Simulation summary

Crystal & Symmetry & Case & Method & Remark & Result & measured \\
\hline
Si & - & interstitial boron (B$_\text{i}$), M$_{tot}$ = 0 μ_B at q = +1, M$_{tot}$ = 1 μ_B at q = 0 & r²SCAN & one charge is never the lowest (negative U); this method missed its lab check & transition level above valence band (+1/0) 0.70 eV; transition level below conduction band (+1/0) 0.08 eV & Si (Fd-3m): defect level below the conduction band 0.12 eV (for B, interstitial B, single donor (0/+), negative-U, DLTS under illumination), defect level below the conduction band 0.13 eV (for B, interstitial B, single donor (0/+), negative-U) \\
the gas-phase dissociative ionization e⁻ + Mo(allyl)3 → Mo(allyl)2 + allyl⁺ + 2 e⁻ & - & - & B2GP-PLYP-D3(BJ)//ωB97X-D3(BJ) & not checked against measurements; a ground state's spin is unsure & thermochemical threshold energy at 0 K 10.78 eV & - \\
amorphous In-Ga-Zn-O (In:Ga:Zn = 1:2:1) & - & Ga atom (bonded to 5 O at 1.84 to 2.06 Å), non-defective cell, melt-quench realization 2 & LAK on r²SCAN geometries & such values missed their lab check; a learned potential made the glass; the sign means little, as η is near 1 & quadrupole coupling C_Q of ⁷¹Ga -13.2 MHz & - \\
the gas-phase oxygen transfer Co(CO)3 + N2O → CoO(CO)3 + N2 & - & - & ωB97X-D3(BJ) & - & reaction entropy at 298 K and 1 bar 23.6 J/(mol K); zero-point contribution to the reaction enthalpy -11.5 kJ/mol & - \\
reaction C2H6* → 2 CH3* on Si-terminated MnP-type RhSi(011) (axes b < a < c) & - & - & harmonic transition-state theory on RPBE//rev-vdW-DF2 & - & log10 of the backward rate constant in s⁻¹ (300 °C, per site at unit coverages) -11.9; log10 of the reaction probability per collision from the gas (300 °C) -21.1 & - \\
greenockite (CdS) & - & interstitial silicon (Si$_\text{i}$) & DD-RSH-CAM & a lower state may be missing; the guest may have taken a host atom's site; this method missed its lab check & transition level above valence band (+4/+2) 1.33 eV; transition level below conduction band (+4/+2) 1.48 eV & - \\
Au & Fm$\bar{3}$m & lead on the gold sublattice at the γ$_{us}$ configuration for (111) slip by 1/6[11$\bar{2}$] & r²SCAN & not checked against measurements & segregation energy (on the site nearest the fault plane, negative if bound) -0.139 eV; change in the fault energy per 1% of sites (estimated for a dilute random solution) -2.8 mJ/m² & - \\
amorphous InGaZnO4 (cooled at 270 K/ps) & - & O atom (bonded to 2 In and 1 Ga; 3.09 Å from the defect) at an O vacancy (charge 0; the missing O was bonded to 1 In and 2 Ga; nearest metals Ga at 1.4 Å, Ga at 1.5 Å, In at 2.3 Å, In at 3.3 Å and In at 3.7 Å) & LAK on r²SCAN geometries & such values missed their lab check; a learned potential made the glass; includes a lasting rearrangement of the glass & quadrupole coupling C_Q of ¹⁷O 4.79 MHz & - \\
CoAl & Pm-3m & interstitial F, under 1 bar each of HF and H2, if no compound forms & r²SCAN+rVV10 on rescaled r²SCAN geometries & not checked against measurements; run without spin, though r2SCAN would give the crystal moments & log10 of the solubility in F atoms per host atom (100 °C) -60.1; log10 of the solubility in F atoms per host atom (400 °C) -35.1; log10 of the solubility in F atoms per host atom (800 °C) -23.4 & - \\
atomic hydrogen adsorbed on molybdenum (321) with fluorine preadsorbed at 10.8 atoms/nm² & - & lateral cell area: 1.11 nm² & rev-vdW-DF2 & this method missed its lab check on clean surfaces & formation energy (against H2(g)) -0.27 eV; change in adsorption energy from the clean surface (positive if weaker) 0.50 eV & - \\
ZrNi$_2$Al$_5$ intermetallic & I4/mmm & monocrystalline with (110) top facet, current flow in the plane of that facet and normal to [1$\bar{1}$0], zero surface specularity & r²SCAN + a Boltzmann size-effect model & not checked against measurements; its bulk resistivity comes from a calculation that missed its lab check & thin-film resistivity at 295 K (5 nm thick) 71.5 μΩ cm; thin-film resistivity at 295 K (10 nm thick) 49.8 μΩ cm; thin-film resistivity at 295 K (20 nm thick) 38.0 μΩ cm & - \\
amorphous In-Ga-Zn oxide (In:Ga:Zn = 10:1:1) & - & O atom (bonded to 3 In; 3.03 Å from the defect) at an O vacancy holding one H (charge -1; as H on metal; the missing O was bonded to 3 In and 1 Zn; nearest metals In at 1.7 Å, In at 2.0 Å, In at 2.3 Å, In at 3.5 Å and In at 3.9 Å) & HSE06 on r²SCAN geometries & such values missed their lab check; a learned potential made the glass; it may ionize in a larger cell; metals trap two of the electrons, and in HSE06 such forms are almost never as stable as charge +1 & quadrupole coupling C_Q of ¹⁷O 2.97 MHz & - \\
gallium phosphide GaP & - & zirconium-for-gallium substitution (Zr$_\text{Ga}$), growth conditions chosen to minimise the dopant's formation energy, chemical potentials of -2.99 eV (Zr) and -0.91 eV (Ga) referenced to the elements & r²SCAN with HSE06 band edges & not checked against measurements & formation energy with Fermi level at valence band top (charge +1) 1.58 eV; formation energy with Fermi level at valence band top (charge 0) 2.91 eV; formation energy with Fermi level at valence band top (charge -1) 4.83 eV; formation energy with Fermi level in mid gap 2.71 eV & - \\
alpha-cristobalite SiO$_2$(101) with 4.9 surface Si-H sites/nm² & - & reaction Si-H* + Ru(tmm)(CO)3 → Si-Ru(CO)3(tmm·H)* (Ru(tmm)(CO)3 = tricarbonyl(trimethylenemethane)ruthenium), slab cell with a surface area of 1.63 nm² & optB88-vdW//r²SCAN+rVV10 & not checked against measurements & reaction energy (from the separated reactants to the adsorbed products) -0.52 eV & - \\
threefold-coordinated As with a dangling bond (bonded to three Ga) near the HfO$_2$/GaAs(110) interface & - & 1.1 Å into the GaAs from interface 2, the lower (110) face of GaAs against HfO2, Fermi level at the VBM of GaAs, against H2 molecules & HSE06 & one site in one model; not checked against measurements & formation energy from the H-passivated site (charge +1) 1.33 eV; formation energy from the H-passivated site (charge 0) 0.74 eV; formation energy from the H-passivated site (charge -1) 0.86 eV & - \\
gas-phase dissociative electron attachment e⁻ + Y(vinyl)Cl2 → Y(vinyl)Cl + Cl⁻ & - & - & r²SCAN-D4//ωB97X-D3(BJ) & not checked against measurements & thermochemical threshold energy at 0 K 1.81 eV & - \\